First-principles data

Within r2SCAN, monoclinic K₂CaP₂O₇ (P2₁/c) is found to have a nearest neighbours (P–O) of 1.51 Å, a nearest neighbours (Ca–O) of 2.30 Å and a nearest neighbours (K–O) of 2.77 Å.
trigonal SbSeF (P3m1) was studied in r2SCAN+rVV10, where its nearest neighbours (Sb–F) equals 2.41 Å and its nearest neighbours (Sb–Se) equals 2.76 Å.
Within r2SCAN, orthorhombic CaNi₅Sb₃ (Cmcm) is found to have a nearest neighbours (Ni–Sb) of 2.44 Å, a nearest neighbours (Ni–Ni) of 2.52 Å and a nearest neighbours (Ca–Sb) of 3.26 Å.
Within r2SCAN, tetragonal La₂RuPd₃As₄ (P4̄m2) is found to have a nearest neighbours (Pd–As) of 2.49 Å, a nearest neighbours (Ru–As) of 2.55 Å and a nearest neighbours (La–As) of 3.32 Å.
Within r2SCAN, Ti3PdO (Cmcm) is found to have a nearest neighbours (Ti–O) of 2.08 Å and a nearest neighbours (Ti–Pd) of 2.62 Å.
tetragonal Nb₄Rh₅Zn (P4/mmm) was studied in r2SCAN, where its nearest neighbours (Rh–Zn) equals 2.61 Å and its nearest neighbours (Nb–Rh) equals 2.74 Å.
Within r2SCAN, orthorhombic Zn₂Ga (Pnma) is found to have a nearest neighbours (Zn–Ga) of 2.45 Å.
trigonal BaYPd₂As₂ (P3̄m1) was studied in r2SCAN, where its nearest neighbours (Pd–As) equals 2.50 Å, its nearest neighbours (Y–Pd) equals 3.10 Å and its nearest neighbours (Ba–As) equals 3.45 Å.
Mn4SiSb2 (I4/mcm) was studied in r2SCAN, where its nearest neighbours (Si–Si) equals 2.42 Å, its nearest neighbours (Mn–Si) equals 2.54 Å and its nearest neighbours (Mn–Sb) equals 2.76 Å.
tetragonal Co₄IrAl₅ (P4/mmm) was studied in r2SCAN, where its nearest neighbours (Co–Al) equals 2.46 Å and its nearest neighbours (Ir–Al) equals 2.57 Å.
La2IrCu3Ga4 (P-4m2) was studied in r2SCAN, where its nearest neighbours (Cu–Ga) equals 2.48 Å, its nearest neighbours (Ir–Ga) equals 2.49 Å and its nearest neighbours (La–Cu) equals 3.26 Å.
Within r2SCAN+rVV10, CaHfSb2 (R3m) is found to have a nearest neighbours (Hf–Sb) of 2.90 Å and a nearest neighbours (Ca–Sb) of 3.15 Å.